First-principles data

rev-vdW-DF2//r²SCAN+rVV10 predicts that the reaction O-H* + HfCl4 → O-HfCl3* + HCl at a full inhibitor layer of butanethiol (bound by BuSH + OH* → C4H9S* + H2O; 3.8 per nm²) on m-HfO2(-111) with surface hydroxyls present as bridging OH (2.3 nm⁻²) and terminal OH (2.3 nm⁻²) (lateral cell area: 1.31 nm²) (remark: not checked against measurements; other bonds change too) has a reaction energy including product desorption, relative to the separated reactants of 0.02 eV.
HSE06-D3(BJ)//r²SCAN+rVV10 predicts that the reaction O-H* + Ta(NtBu)(NMe2)3 → O-Ta(NtBu)(NMe2)2* + HNMe2 (Ta(NtBu)(NMe2)3 = (tert-butylimido)tris(dimethylamido)tantalum) at a full inhibitor layer of (dimethylamino)trimethylsilane (bound by SiMe3(NMe2) + H* → SiC3H9* + C2H7N; 2.8 per nm²) on amorphous SiO2 with 4.1 OH per nm² (1.45 nm² cell) (remark: not checked against measurements; one patch of a glass that a learned potential made; the slab has a lower form) has an energy change of reaction from isolated reactants to adsorbed products of 0.66 eV and a reaction energy including product desorption, relative to the separated reactants of 0.76 eV.